First-principles data

When NbGaF3 [Pm-3m] is calculated with HSE06 hybrid DFT (remark: doubtful: it includes the strain energy of another functional's geometry), the formation enthalpy is -1.5 eV per atom. We ran DD-r²SCANH on C14H4S12 [P-1] and found that its calculated minimum vertical band gap is 2.716 eV. When Ba2AuCuAs2 [P-6m2] is calculated with r2SCAN meta-GGA, the volume per atom is 26 Å³ per atom. When Zn2OSe [P4/nmm] is calculated with r2SCAN meta-GGA, the volume per atom is 15 Å³ per atom. We ran r2SCAN meta-GGA on Ba2SrFe3O9 [P-3m1] (under +1.5% shear between [11-20] and [1-100]) and found that its mean nearest-neighbour (NN) spacing is 2.070 Å. When Cu2CrSiSe4 [I-42m] is calculated with PET-OMat-S (machine-learned potential), the modulus of rigidity (Hill average) is 18.53 GPa, the Young's modulus E in the Hill approximation is 50.41 GPa, the elastic constant C11 is 79.75 GPa, the elastic constant C12 is 55.02 GPa, the elastic constant C13 is 52.56 GPa and the elastic constant C33 is 66.87 GPa. When CaLaZn [I4mm] (under uniaxial strain of +0.8% in the [100] direction) is calculated with vdW-DF-C09, the volume per atom is 29 Å³ per atom. When Pt8Ge [I4/mmm] is calculated with r2SCAN meta-GGA, the calculated density is 19.77 g/cm3, the mean nearest-neighbour (NN) spacing is 2.727 Å, the lattice parameter a is 8.299 Å, the lattice constant c is 3.983 Å and the average Pt-site bond length (12 nearest neighbors) is 2.787 Å.